Computed values

crystal	system	functional	mean Born effective charge of Ni [e]	mean Born effective charge of Zr [e]	mean Born effective charge of O [e]
P42/nmc-phase ZrO₂ whose cation sites are 3.12% Ni and whose O sites are 1.56% vacant, the vacancies compensating the dopant	fully relaxed, single Zr₃₁NiO₆₃ SQS	r2SCAN+rVV10	2.22	5.42	-2.70
P42/nmc-phase ZrO₂ whose cation sites are 9.38% Ni and whose O sites are 4.69% vacant, the vacancies compensating the dopant	fully relaxed, single Zr₂₉Ni₃O₆₁ SQS	r2SCAN+rVV10	2.19	5.37	-2.66